Calculated properties

| compound | space group | functional | single-axis rms displacement u$_{rms}$ (K, 298 K) [angstrom] | single-axis rms displacement u$_{rms}$ (Li, 298 K) [angstrom] | single-axis rms displacement u$_{rms}$ (Y, 298 K) [angstrom] | single-axis rms displacement u$_{rms}$ (F, 298 K) [angstrom] |
|---|---|---|---|---|---|---|
| monoclinic potassium lithium yttrium fluoride (KLiYF$_5$) | P2$_1$/c, no. 14 | r2SCAN | 0.119 | 0.123 | 0.079 | 0.115 |